gaseous SiClI, name: chloroiodosilylene by binary-encounter-Bethe (BEB) theory on G0W0 levels//ωB97X-D3(BJ) (remark: this method missed its lab check) → maximum of the total ionization cross section σ_ion(E) for electron collisions 12.6 Å²